Computed values

Calculations on W on Si's site at the C core of the Lomer edge dislocation in SiC (F-43m) (Burgers vector 1/2⟨110⟩, line along ⟨110⟩, glide plane (001), core structure: 5/7 ring, one defect per 12.3 Å of line) with dielectric-dependent r²SCAN hybrid on r²SCAN geometries (remark: the same calculation in r2SCAN missed its lab check in Si; may be much too strong, as the cell's other dislocations add to the shear; the crystal between the cell's cores is strongly sheared) yield a binding energy to the dislocation (positive if they attract, charge +1) of 1.15 eV.
With r²SCAN, we obtain for undissociated screw dislocation with interstitial La at its core, in Si (Fd-3m) (Burgers vector 1/2⟨110⟩, line along ⟨110⟩, core structure: glide set, reconstructed with a double period, one defect per 15.4 Å of line) (remark: this method missed its lab check; the clean core has a lower form, which was corrected for) a binding energy to the dislocation (positive if they attract, Fermi level 0.21 eV above the valence band) of 3.49 eV and a binding energy to the dislocation (positive if they attract, Fermi level 0.57 eV above the valence band) of 3.50 eV.
With HSE06 on r²SCAN geometries, we obtain for the Zn vacancy at the threading mixed (a+c) dislocation in ZnO (P63mc) (Burgers vector 1/3⟨11-23⟩, line along [0001], glide plane (1-100), lowest core structure found, one defect per 10.4 Å of line) (remark: the same calculation in r2SCAN missed its lab check in Si; may not be converged with the cell's size) a binding energy to the dislocation (positive if they attract, Fermi level 0.14 eV above the valence band) of 3.99 eV and a binding energy to the dislocation (positive if they attract, Fermi level 2.45 eV above the valence band) of 2.10 eV.
With r²SCAN, we obtain for interstitial Zn at the Ga core of the 90° Shockley partial in GaSb (F-43m) (Burgers vector 1/6⟨112⟩, line along ⟨110⟩, glide plane (111), core structure: glide set, with the double-period reconstruction, one defect per 17.3 Å of line) (remark: this method missed its lab check in Si) a binding energy to the dislocation (positive if they attract, charge 0) of 0.72 eV.
Calculations on V_Sb at the Al core of the 30° Shockley partial dislocation in AlSb (F-43m) (Burgers vector 1/6⟨112⟩, line along ⟨110⟩, glide plane (111), core structure: glide set, with its core atoms paired along the line, one defect per 17.5 Å of line) with r²SCAN (remark: this method missed its lab check in Si; includes the potential of a charged line, which depends on the cell) yield a binding energy to the dislocation (positive if they attract, Fermi level 0.14 eV above the valence band) of 1.11 eV and a binding energy to the dislocation (positive if they attract, Fermi level 1 eV above the valence band) of 0.96 eV.
With r²SCAN on PBEsol geometries, we obtain for substitutional W (Au site) at the 1/2⟨110⟩ dislocation of edge character in Au (Fm-3m) (b = 1/2⟨110⟩, ξ ∥ ⟨112⟩, (111) glide plane, defect repeated periodically every 10.0 Å along the line) (remark: this method missed its lab check in other metals; only the best place tried, as it's hardly bound or is repelled) a binding energy to the dislocation (positive if they attract) of 0.01 eV.
With r²SCAN on PBEsol geometries, we obtain for P solute substituting for Nb at the screw dislocation with Burgers vector 1/2⟨111⟩ in Nb (Im-3m) (b = 1/2⟨111⟩, ξ ∥ ⟨111⟩, defect repeated periodically every 8.5 Å along the line) (remark: this method missed its lab check in other metals) a binding energy to the dislocation (positive if they attract) of 0.56 eV.
Calculations on substitutional Sb (Ta site) at the 1/2⟨111⟩ dislocation of edge character in Ta (Im-3m) (b = 1/2⟨111⟩, ξ ∥ ⟨112⟩, (110) glide plane, defect repeated periodically every 8.0 Å along the line) with RPBE on PBEsol geometries (remark: the same calculation in r2SCAN missed its lab check) yield a binding energy to the dislocation (positive if they attract) of 0.25 eV.
Calculations on Cd_Ga at an a-type edge threading dislocation in GaN (P6_3mc) (Burgers vector 1/3⟨11-20⟩, line along [0001], glide plane (1-100), core structure: 8 ring, one defect per 10.4 Å of line) with r²SCAN (remark: this method missed its lab check in Si; the clean core has a lower form, which was corrected for) yield a binding energy to the dislocation (positive if they attract, charge -1) of 2.00 eV and a binding energy to the dislocation (positive if they attract, charge 0) of 2.50 eV.
With dielectric-dependent r²SCAN hybrid on r²SCAN geometries, we obtain for interstitial Li at the 30° Shockley partial in C (Fd-3m) (Burgers vector 1/6⟨112⟩, line along ⟨110⟩, glide plane (111), core structure: glide set, with its core atoms paired along the line, one defect per 10.1 Å of line) (remark: the same calculation in r2SCAN missed its lab check in Si) a binding energy to the dislocation (positive if they attract, charge +1) of 2.81 eV.
With r²SCAN, we obtain for As on N's site at the threading screw (c-type) dislocation in AlN (P63mc) (Burgers vector [0001], line along [0001], lowest core structure found, one defect per 10.0 Å of line) (remark: this method missed its lab check in Si; the core shifts or is rebuilt, so it depends on the defects' spacing) a binding energy to the dislocation (positive if they attract, charge 0) of 5.24 eV, a binding energy to the dislocation (positive if they attract, charge +2) of 7.85 eV and a binding energy to the dislocation (positive if they attract, charge +1) of 5.97 eV.
With r²SCAN, we obtain for Mg_Ga at the As core of the vacancy-type Frank partial in GaAs (F-43m) (Burgers vector b = 1/3⟨111⟩, dislocation line ∥ ⟨110⟩, stacking fault plane (111), most stable core found, defect spacing along the line 16.0 Å) (remark: this method missed its lab check in Si; includes the potential of a charged line, which depends on the cell) a binding energy to the dislocation (positive if they attract, charge -1) of 0.88 eV.
With HSE06 on r²SCAN geometries, we obtain for interstitial Li at the core of the 30° Shockley partial dislocation with P core atoms in GaP (F-43m) (Burgers vector 1/6⟨112⟩, line along ⟨110⟩, glide plane (111), core structure: glide set, with its core atoms paired along the line, one defect per 15.4 Å of line) (remark: the same calculation in r2SCAN missed its lab check in Si; includes the potential of a charged line, which depends on the cell) a binding energy to the dislocation (positive if they attract, Fermi level 0.36 eV above the valence band) of -0.05 eV and a binding energy to the dislocation (positive if they attract, Fermi level 1.34 eV above the valence band) of 1.13 eV.
With r²SCAN on PBEsol geometries, we obtain for Sb_Ru at a basal <a>-type edge dislocation in Ru (P6_3/mmc) (b = 1/3⟨11-20⟩, line direction ⟨1-100⟩, slip plane (0001), one defect per 9.3 Å of dislocation line) (remark: this method missed its lab check in other metals) a binding energy to the dislocation (positive if they attract) of 2.12 eV.
Calculations on Fe_In substitutional defect at a 30° Shockley partial with P core in InP (F-43m) (Burgers vector 1/6⟨112⟩, line along ⟨110⟩, glide plane (111), core structure: glide set, with its core atoms paired along the line, one defect per 16.7 Å of line) with r²SCAN (remark: this method missed its lab check in Si; includes the potential of a charged line, which depends on the cell) yield a binding energy to the dislocation (positive if they attract, charge -1) of 0.31 eV.
With GGA-PBEsol, we obtain for V on Mo's site at the ⟨100⟩ edge dislocation in Mo (Im-3m) (Burgers vector ⟨100⟩, line along ⟨011⟩, glide plane (011), one defect per 8.9 Å of line) (remark: the same calculation in r2SCAN missed its lab check in other metals) a binding energy to the dislocation (positive if they attract) of 0.46 eV.